First-principles data

clean Cu(111) + 9.1 O/nm², recoil ejection of CuO from the surface, kick along the outward normal to the group CuO as a whole with ligands that it shared with its neighbours, which has 6 Cu-Cu, 1 Cu-O and 2 O-Cu bonds to the surface and whose Cu lies 0.75 Å below the highest atom, 0.66 nm² cell at 0 K, one trajectory after a recoil of 11.09 eV by r2SCAN molecular dynamics (remark: may be off, as the trajectory didn't conserve energy well) → CuO displacement along the outward normal at t = 106.34 fs 3.55 Å, CuO displacement along the outward normal at t = 128.87 fs 4.00 Å